First-principles data

compound, case, method, remark, TS bond length of the new H-C bond [Å], TS bond length of the scissile O-H bond [Å], TS bond length of the scissile Al-C bond [Å], lower bound on the magnitude of the TS imaginary frequency [cm⁻¹]
"AlN(0001) surface, elsewhere covered by H", "reaction H2O(g) + C2H5* → OH* + C2H6(g) (exchange with a surface group; the molecule's H atom bonds to the surface group's C atom, and the rest of the molecule stays on the surface) at a surface Al atom, H on three top atoms in four, a neighbouring Al bears H, 1.00 nm² cell", r2SCAN+rVV10, the surface rearranged as it relaxed, 1.34, 1.36, 2.20, 1109